Calculated properties

Formula & Space group & Theory & Remark & ΔE_mix vs. Pm-3m PtPd3 and Pm-3m PtFe3 [meV/atom] \\
\hline
Fe1 Pd5 Pt2 & I4/mmm & hybrid DFT (HSE06) & doubtful: the run may have ended in a false, metastable or unconverged electronic or spin state & -175.8 \\
Fe5 Pd1 Pt2 & I4/mmm & TPSS & doubtful: it includes the strain energy of another functional's geometry & -36.88 \\
Fe2 Pd1 Pt1 & P4/mmm & TPSS & doubtful: it includes the strain energy of another functional's geometry & -102.7 \\